| formula | symmetry | experimental value | method | coefficient of linear thermal expansion parallel to c at 300 K (machine learning force field) [10⁻⁶/K] |
|---|---|---|---|---|
| RhYP | P6_3/mmc, no. 194 | - | PET-OMAD, quasi-harmonic to first order, on a structure that the potential relaxed and DFT didn't | 6.9 |
| SrTaN2 | R-3m | - | a learned potential, quasi-harmonic to first order, on a structure that the potential relaxed and DFT didn't | 7.5 |
| Ni3Ga4Al3 | Im-3m | - | a learned potential, quasi-harmonic to first order, on a structure that the potential relaxed and DFT didn't | 12.3 |
| TlHg3TbBa3 | P4mm, no. 99 | - | a learned potential, quasi-harmonic to first order, on a structure that the potential relaxed and DFT didn't | 16.6 |
| D022 TiAl3 | I4/mmm | linear thermal expansion coefficient = 13.5 10⁻⁶/K | a learned potential, quasi-harmonic to first order, on a structure that the potential relaxed and DFT didn't | 12.6 |
| MnLuC2 | Pnma, no. 62 | - | a learned potential, quasi-harmonic to first order, on a structure that the potential relaxed and DFT didn't | 13.8 |
| GdNi2B6 | Immm | - | a learned potential, quasi-harmonic to first order, on a structure that the potential relaxed and DFT didn't | 11.1 |
| GaHf3Sc4 | P-6m2, no. 187 | - | a learned potential, quasi-harmonic to first order, on a structure that the potential relaxed and DFT didn't | 13.9 |